Calculated properties

An N atom (bonded to 3 H, and to Si of the surface; donating an H bond to N) of intact adsorbed NH3 on a-Si3N4 terminated by F (4.3 nm⁻²) and NH (4.3 nm⁻²) (surface concentration Γ = 0.86 nm⁻²) was studied in r2SCAN ΔSCF on r2SCAN+rVV10 geometries (remark: its lab check passed, but had no case like this; one small patch, and a learned potential made the glass; the surface is metastable, as it has a lower form), where its N 1s core-level binding energy (CLBE, from the surface's pre-adsorption vacuum level, aligned to one measured peak) equals 406.23 eV, its N 1s relative binding energy (substrate line set to zero) equals 3.42 eV, its initial-state component of the N 1s binding energy shift with respect to the substrate line equals 2.13 eV and its N 1s final-state shift vs. the substrate line equals 1.29 eV.

An N atom (bonded to H, C and N, and to W of the surface) of intact adsorbed benzotriazole on bare W(110) (coverage 0.88 per nm²) was studied in RPBE ΔSCF on r2SCAN+rVV10 geometries (remark: its lab check passed, but had no case like this), where its EB(N 1s) (EF = 0, calibrated to one experimental line) equals 400.54 eV.

An N atom (in C16H41N4Ta; bonded to H, 2 C and Ta) of reacted Ta(NtBu)(NEt2)3 (turned into C16H41N4Ta (with H2 from the slab, on O)) on Al2O3 (amorphous, 7.2 surface OH per nm²) (surface concentration Γ = 0.45 nm⁻²) was studied in PBEsol ΔSCF on r2SCAN+rVV10 geometries (remark: its lab check passed, but had no case like this; one small patch, and a learned potential made the glass; the surface is metastable, as it has a lower form; other products may be lower), where its N 1s core-level binding energy (CLBE, from the surface's pre-adsorption vacuum level, aligned to one measured peak) equals 404.97 eV.

Within RPBE ΔSCF on r2SCAN+rVV10 geometries, an N atom (bonded to N and C, and to Si of the surface) of intact adsorbed benzotriazole on adsorbate-free CoSi2(111) cut to expose an intact Si-Co-Si sandwich layer (surface concentration Γ = 0.91 nm⁻²) (remark: its lab check passed, but had no case like this) is found to have an EB(N 1s) (EF = 0, calibrated to one experimental line) of 399.95 eV.

An N atom (in C2H6N; bonded to 2 C, and to Si of the surface) of reacted Zr(NMe2)4 (split into C6H18FN3Zr (with F from the slab, on O and Si) and C2H6N (on Si)) on α-cristobalite SiO2(101) with 4.9 F per nm² (coverage 0.61 per nm²) was studied in r2SCAN ΔSCF on r2SCAN+rVV10 geometries (remark: its lab check passed, but had no case like this; other products may be lower), where its N 1s core-level binding energy (CLBE, from the surface's pre-adsorption vacuum level, aligned to one measured peak) equals 405.16 eV.

Within RPBE ΔSCF on r2SCAN+rVV10 geometries, a surface N atom (bonded to 3 Ti, and to Al of the adsorbate; level with the adsorbate-free surface's top heavy atom) beside the adsorbed product of the step N-H* + AlMe2(OiPr) → N-AlMe(OiPr)* + CH4 on TiN(111) with a full NH adlayer extending the nitrogen sublattice (surface concentration Γ = 1.08 nm⁻²) (remark: its lab check passed, but had no case like this; an idealized termination; the product may have lower forms) is found to have an EB(N 1s) (EF = 0, calibrated to one experimental line) of 395.90 eV and a N 1s relative binding energy (substrate line set to zero) of -1.32 eV.

An N atom (bonded to H, C and Si, and to Si of the surface) of intact adsorbed SiH2(NHtBu)2 on adsorbate-free Si(100) with buckled Si-Si dimers in a p(2×2) arrangement (surface concentration Γ = 0.42 nm⁻²) was studied in r2SCAN ΔSCF on r2SCAN+rVV10 geometries (remark: its lab check passed, but had no case like this; at best metastable, as a reacted form is lower), where its N 1s core-level binding energy (CLBE, from the surface's pre-adsorption vacuum level, aligned to one measured peak) equals 404.69 eV.

An N atom (bonded to 5 Ti at 2.04 to 2.11 Å; 2.1 Å from the defect's centre; 2.2 Å into the electrode from the electrode's outer plane) at a Ti vacancy (in the electrode's outer plane) in a stack of TiN(001)/a-SiO2/TiN(001) (+1.7 O/nm²) was studied in PBEsol ΔSCF on r2SCAN geometries (remark: atoms' shifts narrowly missed their lab check; one small model of the interface), where its N 1s core-electron binding energy (CEBE) from the Fermi level, with one-line calibration to experiment equals 396.90 eV, its N 1s binding energy shift with respect to the average peak position within the electrode without the defect equals -0.54 eV, its N 1s initial-state shift with respect to the average binding energy in the electrode interior of the defect-free stack equals -0.55 eV and its ΔEB(N 1s), final-state component, with zero at the mean line inside the electrode of the defect-free stack equals 0.01 eV.

An N atom (bonded to 2 C and Sn, and to Ga of the surface) of intact adsorbed Sn(NMe2)4 on bare GaAs(110) (coverage 0.74 per nm²) was studied in PBEsol ΔSCF on r2SCAN+rVV10 geometries (remark: its lab check passed, but had no case like this; partly dissociated, with a bond stretched by over 18%), where its N 1s core-level binding energy (CLBE, from the surface's pre-adsorption vacuum level, aligned to one measured peak) equals 403.83 eV.

Within r2SCAN ΔSCF on r2SCAN+rVV10 geometries, a surface N atom (bonded to Al, and to Ti of the adsorbate; accepting an H bond from N; 0.1 Å below the adsorbate-free surface's top heavy atom) beside the adsorbed product of the step N-H* + TiCl4 → N-TiCl3* + HCl on NH2/H-terminated AlN(10-10) (one NH2 on each top-layer Al, one H on each top-layer N) (surface concentration Γ = 1.08 nm⁻²) (remark: its lab check passed, but had no case like this; the product may have lower forms) is found to have a N 1s core-level binding energy (CLBE, from the surface's pre-adsorption vacuum level, aligned to one measured peak) of 399.24 eV, a N 1s relative binding energy (substrate line set to zero) of -1.63 eV, an initial-state component of the N 1s binding energy shift with respect to the substrate line of -1.36 eV and a N 1s final-state shift vs. the substrate line of -0.27 eV.

An N atom (in C6H18N3Ta; bonded to 2 C and Ta; N-C 1.44 to 1.45 Å, N-Ta 2.04 Å) of the adsorbed product of the step O-H* + O-Ta(NMe2)4* → (O)2Ta(NMe2)3* + HNMe2 (earlier: Ta(NMe2)5 binds at O-H and loses NMe2 as HNMe2) on hydroxylated hexagonal La2O3(0001) surface at a coverage of 10.0 OH nm⁻² (surface concentration Γ = 0.83 nm⁻²) was studied in r2SCAN ΔSCF on r2SCAN+rVV10 geometries (remark: its lab check passed, but had no case like this; one of several forms of this termination; the surface is metastable, as it has a lower form; the product may have lower forms; a little less sure, as it converged slowly), where its N 1s core-level binding energy (CLBE, from the surface's pre-adsorption vacuum level, aligned to one measured peak) equals 401.22 eV.

Within r2SCAN ΔSCF on r2SCAN+rVV10 geometries, an N atom (in C2H6N; bonded to 2 C, and to 2 Mo of the surface; one of 2 alike) of the adsorbed product of the step Ti(NMe2)3* → Ti(NMe2)2* + NMe2* (earlier: Ti(NMe2)4 dissociates at its bond to NMe2) on pristine molybdenum (110) substrate (surface concentration Γ = 0.89 nm⁻²) (remark: its lab check passed, but had no case like this; the product may have lower forms) is found to have an EB(N 1s) (EF = 0, calibrated to one experimental line) of 398.43 eV.

Within r2SCAN ΔSCF on HSE06 geometries, an added N atom (bonded to 4 Al at 1.78 to 2.14 Å; 5.3 Å into the amorphous Al2O3 from the interface) at an O vacancy with added N (charge -1; 5.3 Å into the amorphous Al2O3 from the interface) in a stack of all-amorphous Al2O3-on-InGaZn4O7 stack (remark: atoms' shifts narrowly missed their lab check; one small model of the interface) is found to have a core-level N 1s binding energy (on a scale that puts the mean O 1s line of the amorphous Al2O3 at 531 eV, calibrated to one measured line of each element) of 395.47 eV.

Within HSE06 ΔSCF on r2SCAN+rVV10 geometries, an N atom (in C12H30N3Ti; bonded to 2 C and Ti; one of 3 alike) of the adsorbed product of the step O-H* + Ti(NEt2)4 → O-Ti(NEt2)3* + HNEt2 on hydroxylated anatase TiO2(001) surface (4.7 terminal OH/nm²) (surface concentration Γ = 0.78 nm⁻²) (remark: its lab check passed, but had no case like this; the real surface's full reconstruction is left out; the product may have lower forms) is found to have a N 1s core-level binding energy (CLBE, from the surface's pre-adsorption vacuum level, aligned to one measured peak) of 402.70 eV.

An N atom (bonded to H, C and Si) of intact adsorbed SiH2(NHtBu)2 on bare NiSi (010) substrate (Pnma axes, b < a, c) (surface concentration Γ = 0.44 nm⁻²) was studied in RPBE ΔSCF on r2SCAN+rVV10 geometries (remark: its lab check passed, but had no case like this; the thin slab distorts; the surface is metastable, as it has a lower form), where its EB(N 1s) (EF = 0, calibrated to one experimental line) equals 398.59 eV.

Within r2SCAN ΔSCF on r2SCAN+rVV10 geometries, an N atom (bonded to 2 C and Zr; one of 2 alike) of intact adsorbed Zr(NMe2)4 on fluorinated (-111) surface of monoclinic HfO2 with 18.3 F atoms per nm² (surface concentration Γ = 0.76 nm⁻²) (remark: its lab check passed, but had no case like this; the surface is metastable, as it has a lower form; a bond of the surface opens) is found to have a N 1s core-level binding energy (CLBE, from the surface's pre-adsorption vacuum level, aligned to one measured peak) of 404.39 eV.